First-principles data

When Ta5VMo4 in #123 is calculated with PBEsol, the electronic DOS in a window of about ±0.2 eV centered on the Fermi energy is 0.863 states/eV per atom.
We ran r2SCAN+SOC on Sr3Bi2(11-20) surface in #164 (11.2 Å thin film) and found that its electron affinity (EA) is 2.86 eV.
When InGa3Al2As6 in #5 is calculated with HSE06, the calculated band gap is 1.59 eV.
We ran r2SCAN on a (100) film of Nb2In5 (~10 Å thick) and found that its electronic DOS in a window of about ±0.2 eV centered on the Fermi energy is 0.793 states/eV per atom.
We ran AM05 on a neutral Ru vacancy in RuPtNi2Al2 in P4mm (24-atom cell, from the pure elements) (remark: doubtful: it includes the strain energy of another functional's geometry) and found that its formation energy is 1.22 eV.
When a neutral vacancy on the Ti sublattice (v_{Ti}) (site 1 of 2) in Ti3VMn4 in #123 (supercell size: 32 atoms, reference: pure elements) is calculated with PET-OMat-S (machine-learned potential), the formation energy is 3.78 eV.
When ordered HfTa0.75Nb0.25N in #107 is calculated with r2SCAN, the electronic DOS in a window of about ±0.4 eV centered on the Fermi energy is 0.443 states/eV per atom and the energy of mixing ΔE_mix (reference states: HfNbN and HfTaN, both in space group P4/nmm) is 0.611 meV per atom.
When ScSbSe(110) surface in #129 (5.4 Å thin film) is calculated with HSE06, the calculated band gap is 0.00 eV.
When the (001) surface of CuTeSe in P213 (9.4 Å film) is calculated with r2SCAN, the surface formation energy is 0.17 J/m^2.
We ran HSE12 on Ta6Mo3W2Co in Immm and found that its calculated band gap is 0.00 eV.
We ran PBEsol on TiVO4(010) surface in #11 (5.5 Å thin film) (remark: doubtful: the gap is so narrow that the bands may be crossed or inverted) and found that its calculated band gap is 0.04 eV.
We ran RS-DDH on a neutral vacancy on the Ga sublattice (V_{Ga}) (site 5 of 8) in ordered GaP0.875As0.125 in #1 (32-atom host supercell) (remark: doubtful) and found that its total magnetization of the cell is 0.500 μ_B and its max. atomic spin moment ms is 0.275 μ_B.
We ran SCAN+rVV10 on Cl substituting for O (next to 1 Mg and 2 Ni) in Mg2Ni3O8 in C2/m (1 in 16) (remark: doubtful: it includes the strain energy of another functional's geometry) and found that its energy of substitution is 1.33 eV.
When a sheet of Pt2SSe3 is calculated with LDA (remark: doubtful), the E_vac − E_VBM is 6.10 eV.
When BaCoSi(100) surface in #129 (9.7 Å thin film) is calculated with r2SCAN, the work function φ is 2.58 eV.
We ran HSE06 on neutral Cu on the Rh site (Cu_{Rh}) in ScRhCuSi2 in #119 (supercell size: 25 atoms, reference: pure elements) (remark: doubtful: it includes the strain energy of another functional's geometry) and found that its formation energy is 1.38 eV.
We ran PBEsol on Nb substituting for Si (Nb_{Si}) in Cr3Si-type Mo3Si (1 out of 8) and found that its electronic DOS in a window of about ±0.4 eV centered on the Fermi energy is 0.556 states/eV per atom.
We ran PBEsol on neutral Fe on the Ni site (Fe_{Ni}) in MnFe2Ni in #187 (supercell size: 36 atoms, reference: pure elements) (remark: doubtful) and found that its formation energy is -0.15 eV.
When MgGa2Te4(101) surface in #121 (5.4 Å thin film) is calculated with PBEsol, the surface formation energy is 0.36 J/m^2.
When Zr5Sn3C in #193 is calculated with r2SCAN+SOC, the electronic DOS in a window of about ±0.4 eV centered on the Fermi energy is 0.521 states/eV per atom.
We ran optB86b-vdW on a sheet of SnGeS3 in #14 (N = 2 layers) and found that its electron affinity (EA) is 3.98 eV.
When Cl substituting for S (Cl_{S}) in InHS in #2 (1 out of 8) is calculated with r2SCAN+D3(BJ), the length of lattice vector a is 3.859 angstrom, the cell length b is 3.871 angstrom, the c-axis length is 10.48 angstrom, the average distance from the dopant site to its 3 nearest neighbors is 2.743 angstrom and the change in cell volume per atom is 1.345 %.
When Rb2AsOF5(100) surface in #107 (11.8 Å thin film) is calculated with r2SCAN+D3(BJ), the surface formation energy is 0.26 J/m^2.
We ran PBEsol on MnFe5Co2 in #35 and found that its formation enthalpy is 0.04 eV atom⁻¹.
We ran r2SCAN+D3(BJ) on a sheet of HfSeTe in #8 (N = 2 layers) and found that its E_vac − E_VBM is 4.92 eV.
We ran HSE06 on ordered CuIn0.5Al0.5SSe in #5 and found that its calculated width of the largest electronic gap close to EF is 1.764 eV and its calculated occupied-unoccupied gap is 1.764 eV.
When Cr3GeC in Cmcm is calculated with HSE06, the electronic DOS in a window of about ±0.4 eV centered on the Fermi energy is 0.342 states/eV per atom, the spin polarization around the Fermi energy is -4.44 % and the max. atomic spin moment ms is 2.555 μ_B.
When Fe substituting for Cu (site 1 of 2) in Cu3Si in Pmmn (1 in 24) is calculated with vdW-DF2, the electronic DOS in a window of about ±0.4 eV centered on the Fermi energy is 0.313 states/eV per atom and the spin polarization around the Fermi energy is -7.71 %.
We ran r2SCAN+D3(BJ) on Sn substituting for P (Sn_{P}) (4-fold site) in LiP in #14 (1 out of 32) (remark: doubtful: it includes the strain energy of another functional's geometry) and found that its energy of substitution is 1.57 eV.
We ran r2SCAN-L on Ga substituting for Al (Ga_{Al}) (site 1 of 2) in YNi2Al3 in #191 (1 out of 18) and found that its electronic DOS in a window of about ±0.4 eV centered on the Fermi energy is 0.459 states/eV per atom.
We ran LDA on CaBi(110) surface in #123 (7.9 Å thin film) (remark: doubtful) and found that its electronic DOS in a window of about ±0.2 eV centered on the Fermi energy is 0.896 states/eV per atom.
We ran PET-OMat-S (machine-learned potential) on a neutral C interstitial in Mo5Cr3N8 in Pmm2 (32-atom cell, from the pure elements) and found that its formation energy is 2.67 eV.